Simulation summary

[r²SCAN+rVV10] disordered RuO2 layer on Ru(0001), with 3.8 OH per nm² (a model of ruthenium's native oxide), reaction O-H* + Ru(EtCp)2 → O-Ru(EtCp)* + EtCpH (Ru(EtCp)2 = bis(ethylcyclopentadienyl)ruthenium) at a full inhibitor layer of acetylacetone (enol) (bound by Hacac + OH* → C5H7O2* + H2O; 2.5 per nm²), less one molecule per cell,, 1.57 nm² cell (remark: not checked against measurements; from a constrained structure, not a true saddle; one patch of a glass that a learned potential made): transition-state energy (relative to the separated reactants) = 1.13 eV, activation barrier (from the adsorbed state) = 2.42 eV, shift of the transition-state energy by the inhibitor (inhibited less uninhibited surface, each at its best site) = 0.85 eV
[transition-state theory on ωB97M-V//r²SCAN+rVV10] a-Si₃N₄ surface bearing 4.3 NH₂ groups and 4.3 NH groups per nm², bis(ethylcyclopentadienyl)ruthenium adsorbed on a full inhibitor layer of (3-aminopropyl)triethoxysilane (bound by APTES → SiC9H22NO3* + H*; 1.7 per nm²), less one molecule per cell,, 1.16 nm² surface unit cell (remark: not checked against measurements; one patch of a glass that a learned potential made; the slab has a lower form; with estimated vibrations): Arrhenius activation energy of molecular desorption (250 °C) = 1.27 eV, log10 of the rate constant of molecular desorption in s⁻¹ (150 °C) = 3.1, log10 of the rate constant of molecular desorption in s⁻¹ (250 °C) = 6.0, log10 of the rate constant of molecular desorption in s⁻¹ (350 °C) = 7.9
[transition-state theory on rev-vdW-DF2//r²SCAN+rVV10] TiN (100), bare, GaCl3 adsorbed on a full inhibitor layer of aniline (bound by aniline → C6H6N* + ½ H2; 4.5 per nm²), less one molecule per cell,, lateral cell area 1.78 nm², under 10 Pa of gas (remark: not checked against measurements; with estimated vibrations): log10 of the equilibrium fractional coverage by the intact molecule, ignoring reactions (250 °C) = 0.0
[transition-state theory on optB88-vdW//r²SCAN+rVV10] bare W(110) surface, reaction HfCp(NMe2)3 → C11H22HfN3* + H* (by C-H scission; HfCp(NMe2)3 = (cyclopentadienyl)tris(dimethylamido)hafnium) at a full inhibitor layer of (dimethylamino)dimethyl(octyl)silane (bound by SiMe2(nOct)(NMe2) → SiC11H26N* + CH3*; 1.3 per nm²), lateral cell area 1.48 nm², under 10 Pa of gas (remark: not checked against measurements; an unconfirmed saddle; with estimated vibrations): Arrhenius activation energy of the reaction from the adsorbed state (250 °C) = 1.03 eV, log10 of the rate constant of the reaction from the adsorbed state in s⁻¹ (250 °C) = -1.7, log10 of the reverse rate constant in s⁻¹ (250 °C) = 8.8, log10 of the reaction probability per collision (250 °C) = -10.2
[r²SCAN+rVV10] Si(100)-(2×1), with one H on each dimer atom, carrying the product of Ru(PhEt)(Et-chd) → Ru(PhEt)* + Et-chd, reaction RuH(PhEt)* + H2 → RuH(H2)* + PhEt, 1.18 nm² cell (remark: the precursor's own reaction is doubtful): Ru-H distance at the transition state (a bond that the reaction forms) = 2.17 Å, Ru-C distance at the transition state (a bond that the reaction breaks, shortest of 6) = 2.33 Å, Ru-C distance at the transition state (a bond that the reaction breaks, longest of 6) = 3.39 Å, lower bound on the transition state's imaginary frequency = 282 cm-1, zero-point correction to the transition-state energy (relative to the separated reactants) = 0.05 eV
[optB88-vdW//r²SCAN+rVV10] clean β-Mo₂N-type tetragonal W₂N(001), reaction Ru(tmm)(CO)3 → Ru(tmm)(CO)2* + CO* (Ru(tmm)(CO)3 = tricarbonyl(trimethylenemethane)ruthenium), 1.46 nm² surface unit cell (remark: r2SCAN+rVV10 missed its lab check on barriers; an unconfirmed saddle; its electronic state is in doubt; the adsorbed molecule has a nearly broken bond; the saddle may be that of another motion; the slab has a lower form): activation barrier (from the adsorbed state) = 0.75 eV
[r²SCAN+rVV10] Si0.5Ge0.5(100), with OH on each dimer's Si and H on its Ge, on alternate sides of the row, reaction Ge-H* + MoOCl4 → Ge-MoOCl3* + HCl, 1.22 nm² cell (remark: one random arrangement of the alloy): length of the new Mo-Ge bond in the product = 2.60 Å
[transition-state theory on r²SCAN+rVV10] amorphous HfO₂ with 6.7 OH/nm², reaction Mo(NMe2)4 → Mo(NMe2)3* + NMe2* (Mo(NMe2)4 = tetrakis(dimethylamido)molybdenum), lateral cell area 1.19 nm², under 10 Pa of gas (remark: this method missed its lab check on sticking probabilities; a lower path may exist; a spin crossing wasn't calculated; a structure isn't fully relaxed; crowded by its periodic images; one patch of a glass that a learned potential made; other bonds change too; the path was followed in a higher electronic state; with estimated vibrations): log10 of the prefactor of the reaction from the adsorbed state in s⁻¹ (250 °C) = 13.2, log10 of the rate constant of the reaction from the adsorbed state in s⁻¹ (250 °C) = -0.4
[transition-state theory on r²SCAN+rVV10] bare Cu(111) surface, reaction Ru(EtCp)2 → C14H17Ru* + H* (by C-H scission; Ru(EtCp)2 = bis(ethylcyclopentadienyl)ruthenium) at a full inhibitor layer of imidazole (bound by imidazole → C3H3N2* + ½ H2; 6.1 per nm²), less one molecule per cell,, lateral cell area 1.48 nm², under 10 Pa of gas (remark: not checked against measurements; with estimated vibrations): Arrhenius activation energy of the reaction from the adsorbed state (250 °C) = 1.99 eV, log10 of the prefactor of the reaction from the adsorbed state in s⁻¹ (250 °C) = 13.9, log10 of the rate constant of the reaction from the adsorbed state in s⁻¹ (250 °C) = -5.3, log10 of the reverse rate constant in s⁻¹ (250 °C) = 3.0, log10 of the reaction probability per collision (250 °C) = -17.1
[r²SCAN+rVV10] bare WC(0001), W termination, reaction HfCl4 → HfCl3* + Cl* at a full inhibitor layer of aniline (bound by aniline → C6H6N* + ½ H2; 3.4 per nm²), less one molecule per cell,, 0.88 nm² surface unit cell (remark: not checked against measurements; from a constrained structure, not a true saddle; the layer has a lower form): transition-state energy (relative to the separated reactants) = -2.41 eV
[rev-vdW-DF2//r²SCAN+rVV10] a-MoO₃ with 4.1 OH/nm² (Mo native oxide model), reaction O-[C4H12NSi]* + Ru(EtCp)2 → O-Ru(EtCp)* + [C4H12NSi]EtCp (Ru(EtCp)2 = bis(ethylcyclopentadienyl)ruthenium) at a full inhibitor layer of bis(dimethylamino)dimethylsilane (bound by SiMe2(NMe2)2 + H* → SiC4H12N* + C2H7N; 2.0 per nm²), 1.46 nm² surface unit cell (remark: not checked against measurements; one patch of a glass that a learned potential made): reaction energy (from the separated reactants to the separated products) = 2.47 eV
[HSE06-D3(BJ)//r²SCAN+rVV10] hydroxylated rutile SnO₂(110) carrying 4.7 terminal OH per nm² and 4.7 bridging OH per nm², reaction O-H* + MoO2Cl2 → O-MoO2Cl* + HCl at a full inhibitor layer of (dimethylamino)trimethylsilane (bound by SiMe3(NMe2) + H* → SiC3H9* + C2H7N; 2.3 per nm²), less one molecule per cell,, 1.29 nm² surface unit cell (remark: not checked against measurements; sensitive to the slab's thickness): transition-state energy (relative to the separated reactants) = -0.40 eV, activation barrier (from the adsorbed state) = 0.73 eV, shift of the transition-state energy by the inhibitor (inhibited less uninhibited surface, each at its best site) = 0.02 eV, reaction energy (from the separated reactants to the adsorbed products) = -0.74 eV, reaction energy (from the separated reactants to the separated products) = -0.41 eV
[optB88-vdW//r²SCAN+rVV10] native oxide of tungsten, modeled as amorphous WO₃ with 4.1 OH per nm², reaction C2H5O* + H2O → EtOH + OH* at a full inhibitor layer of ethanol (bound by EtOH + OH* → C2H5O* + H2O; 3.4 per nm²), 1.46 nm² surface unit cell (remark: r2SCAN+rVV10 missed its lab check on layers' densities and losses; a lower path may exist; one patch of a glass that a learned potential made): activation barrier (from the adsorbed state) = 1.47 eV, transition-state energy (relative to the separated reactants) = 0.90 eV
[r²SCAN+rVV10] (0001)-oriented hexagonal La₂O₃ with a hydroxyl-terminated surface carrying 10.0 OH sites per nm², reaction [C6H6N]* + MoO2Cl2 → Cl* + [C6H6N]MoO2Cl at a full inhibitor layer of aniline (bound by aniline + OH* → C6H6N* + H2O; 3.3 per nm²), less one molecule per cell,, 1.20 nm² surface unit cell (remark: not checked against measurements; from a constrained structure, not a true saddle; the products lie above the transition state; the slab has a lower form; the surface has many forms, and lower ones may exist): transition-state energy (relative to the separated reactants) = -1.37 eV
[transition-state theory on r²SCAN+rVV10] F-terminated amorphous SiO₂ (4.1 F nm⁻²), reaction F* + Hf(MeCp)2Me(OMe) → OMe* + Hf(MeCp)2MeF (Hf(MeCp)2Me(OMe) = methoxo(methyl)bis(methylcyclopentadienyl)hafnium), lateral cell area 1.45 nm², under 10 Pa of gas (remark: this method missed its lab check on sticking probabilities; a higher saddle may lie on the way; an unconfirmed saddle; from a constrained structure, not a true saddle; one patch of a glass that a learned potential made; the adsorbed molecule has a nearly broken bond; the slab has a lower form): log10 of the net rate per site in s⁻¹, ignoring competing reactions (150 °C) = -3.1, log10 of the net rate per site in s⁻¹, ignoring competing reactions (250 °C) = -3.4, log10 of the net rate per site in s⁻¹, ignoring competing reactions (350 °C) = -3.6, log10 of the net rate per site in s⁻¹, ignoring competing reactions (450 °C) = -3.7
[r²SCAN+rVV10] bare Pt(111) surface, reaction Ru(tmm)(CO)3 → Ru(tmm)(CO)2* + CO* (Ru(tmm)(CO)3 = tricarbonyl(trimethylenemethane)ruthenium) at a full inhibitor layer of pyridine (bound by pyridine → C5H4N* + ½ H2; 4.2 per nm²), less one molecule per cell,, 1.67 nm² surface unit cell (remark: not checked against measurements; the inhibitors move aside, over an unknown barrier; the top may be a constrained point on the way into the layer): transition-state energy (relative to the separated reactants) = -0.27 eV, shift of the transition-state energy by the inhibitor (inhibited less uninhibited surface, each at its best site) = 3.42 eV